formula  theory  remark  work of separation [J/m²]
P63/mmc PtSb(10-10) on F-43m ZnS(100)  r2SCAN+rVV10  this method failed a lab check: work of separation  0.76
InBi(001)/CaSe(100)  r2SCAN+rVV10  this method failed a lab check: work of separation  0.29